Simulation summary

Formula; System; Theory; Remark; Result
a-Si:H with 10 at.% H (H₁₂Si₁₀₈ model); reaction Si-H + H2 → Si-H + H2 of one molecule with one Si-H bond, at one 1.5 Å bond picked as typical, with the attacked Si bonded to H at 1.50, Si at 2.38, Si at 2.39 and Si at 2.41 Å, and the leaving H to 1 Si, in the product; r2SCAN+rVV10; a learned potential made the glass; "Bader effective charge of the Si being attacked 0.61 e; QTAIM charge of the molecule's attacking H atom -0.64 e"
hafnon (HfSiO₄); hydrogen–hydrogen complex (Hᵢ–Hᵢ), charge -1, spin 1/2, about C2 symmetry, nucleus: Hf with 8 O at 2.11 to 2.31 Å, 3.1 Å from the atom with the most spin, mean of 2 alike; r2SCAN on HSE06 geometries; this charge is never the stable one; site spin magnetisation (Voronoi-cell integration) 0.002 electrons
bare Cu(111) versus methylated amorphous SiO2 (a model of SiOCH), with 2.8 Si-CH3 and 1.4 OH per nm²; "initial uptake of (diisopropylamino)silane after the inhibitor aniline (100 Pa; a layer with a one-molecule gap in each cell wherever it stays), precursor at 10 Pa"; transition-state theory on r2SCAN+rVV10 (no better than guessing on published processes); "this method missed its lab check on sticking probabilities; first steps on ideal surfaces, not a film's selectivity; one patch of a glass that a learned potential made; the slab may have a lower form; this approach missed its lab check on selectivity; uptake on Cu(111) is rough; uptake on SiOCH is rough"; "log10 of the uptake rate ratio of Cu(111) to SiOCH at 150 °C -18.0; log10 of the uptake rate ratio of Cu(111) to SiOCH at 250 °C -14.3; log10 of the uptake rate ratio of Cu(111) to SiOCH at 350 °C 4.6"
amorphous oxide with a metal composition of In:Ga:Zn = 2:1:3; "Zn atom (bonded to 4 O; 2.39 Å from the defect) at an O vacancy (charge 0; the missing O was bonded to 1 In, 1 Ga and 2 Zn; nearest metals Zn at 1.7 Å, In at 1.7 Å, Ga at 2.0 Å, Zn at 2.4 Å and Zn at 3.5 Å)"; r2SCAN; "not checked against measurements; a learned potential made the glass; it may ionize in a larger cell; includes a lasting rearrangement of the glass; with the core hole its sign may differ"; "initial-state contribution to the Zn 1s binding energy shift from the average over Zn atoms in the defect-free film -0.02 eV; initial-state Zn 1s core-level shift (CLS) from the same atom's binding energy in the pristine structure 0.01 eV"